Computed values

Se on C's site in C (Fd-3m) (neutral) was studied in HSE06 hybrid DFT (remark: from a small supercell, whose images affect the defect strongly; rough, as an atom is too loosely held to be harmonic; rough, as it relaxed to another structure than r2SCAN's; that move may be an artifact of one k-point; rough, as its distortion may be an artifact of one k-point), where its on-site IFC of Se (softest axis) equals 31.8 eV/Å², its on-site force constant of Se along the intermediate principal axis equals 46.5 eV/Å² and its maximum principal value of the onsite force-constant tensor Φii of the selenium atom equals 47.3 eV/Å².